We ran r2SCAN on GeZr (space group No. 63) and found that its average Bader charge of Zr is 1.34 e and its average Bader charge of Ge is -1.34 e.
When GaCsSb2 (space group C2/c) is calculated with HSE06, the computed E$_g$ (direct) is 0.83 eV, the computed electronic band gap E$_g$ with SOC included is 0.53 eV and the computed smallest same-k valence-to-conduction gap with SOC is 0.79 eV.
When NaS$_8$V$_5$ (space group No. 8) is calculated with r2SCAN, the n(V 3d) per atom summed over filled states is 3.7, the normalized first moment of the occupied V 3d projected density of states about the VBM is -2.15 eV, the n(S 3p) per atom summed over filled states is 4.7 and the normalized first moment of the occupied S 3p projected density of states about the VBM is -3.57 eV.
When RbLiThCl6 (space group P-31c) is calculated with r2SCAN+rVV10 shifted to the HSE06 gap, the RI (long-wavelength limit) is 1.63, the electronic part of the relative permittivity (ε$_{el}$) is 2.66, the n at 589 nm is 1.65, the birefringence Δn at long wavelengths is 0.013, the optical anisotropy Δn (589 nm) is 0.014 and the constringence is 46.